DFT results

Sc5Te4Se in C2/m was studied in r²SCAN, where its V/N equals 24.5 A^3/atom.
Within r²SCAN, LiPd2Ag3 intermetallic in P4/mmm is found to have a compression modulus of 105 GPa.